First-principles data

When a surface Cu atom (bonded to 8 Cu, and to Cl of the adsorbate; 0.1 Å above the adsorbate-free surface's top heavy atom; one of 3 alike) beside reacted HCl (split into Cl (on Cu) and H (on Cu)) on uncovered (100) face of copper (adsorbed at a surface density of 0.99 × 10¹⁴ per cm²) is calculated with RPBE ΔSCF on r2SCAN+rVV10 geometries (remark: other products may be lower), the Cu 2p3/2 binding energy (referenced to the Fermi level, calibrated to one measured line) is 932.49 eV and the EB(Cu 2p3/2) − EB(substrate Cu 2p3/2) is -0.32 eV.